| Crystal | Symmetry | System | Theory | Remark | Result |
|---|---|---|---|---|---|
| Mg5 S1 Se4 | Immm, No. 71 | +2.4% [010] uniaxial strain | r²SCAN | without LO-TO splitting | highest zone-center phonon 327 cm⁻¹ |
| Ag1 Y1 | Cmcm, No. 63 | - | PBEsol | - | lowest optical phonon at the zone centre (negative if imaginary) 90.11 cm⁻¹ |